First-principles data

With PBEsol on HSE06+D3(BJ) geometries, we obtain for an O dangling bond (backed by one Hf) with F in place of the O (charge 0; 1.5 Å into the amorphous HfO2 from the interface; nearest its centre are F at 0.0 Å, Hf at 1.9 Å and O at 2.9 Å) in a stack of a-HfO$_{2}$/1L-WS$_{2}$ heterostructure (remark: atoms' shifts narrowly missed their lab check; one small model of the interface) an initial-state Hf 4f binding-energy shift caused by the defect (one atom 1.9 Å from the defect's centre) of 0.26 eV, an initial-state O 1s binding-energy shift caused by the defect (mean over 2 atoms 2.9 Å from the defect's centre) of -0.01 eV, an initial-state O 1s binding-energy shift caused by the defect (one atom 3.0 Å from the defect's centre, the 3rd highest in value of 3 sorts there) of -0.25 eV, an initial-state O 1s binding-energy shift caused by the defect (one atom 3.0 Å from the defect's centre, the 2nd highest in value of 3 sorts there) of 0.01 eV, an initial-state O 1s binding-energy shift caused by the defect (one atom 3.0 Å from the defect's centre, the highest in value of 3 sorts there) of 0.07 eV and an initial-state O 1s binding-energy shift caused by the defect (one atom 3.1 Å from the defect's centre) of -0.02 eV. With PBEsol on HSE06 geometries, we obtain for an O vacancy with 2 N in place of 2 O beside it (charge +6; 1.3 Å into the amorphous In2O3 from the interface; nearest its centre are O at 2.1 Å, In at 2.3 Å and O at 2.4 Å) in a stack of non-crystalline HfO$_{2}$ layer over a non-crystalline In$_{2}$O$_{3}$ underlayer (remark: atoms' shifts narrowly missed their lab check; one small model of the interface; includes a wider rearrangement of the stack; an unsure alignment; atoms move off their sites) an initial-state Hf 4f binding-energy shift caused by the defect (one atom 4.5 Å from the defect's centre) of 0.30 eV, an initial-state O 1s binding-energy shift caused by the defect (one atom 4.5 Å from the defect's centre) of 0.52 eV, an initial-state O 1s binding-energy shift caused by the defect (one atom 4.7 Å from the defect's centre) of 4.40 eV, an initial-state O 1s binding-energy shift caused by the defect (one atom 5.2 Å from the defect's centre) of 0.17 eV, an initial-state O 1s binding-energy shift caused by the defect (one atom 5.6 Å from the defect's centre) of 0.38 eV and an initial-state In 3d binding-energy shift caused by the defect (one atom 5.6 Å from the defect's centre) of 1.17 eV.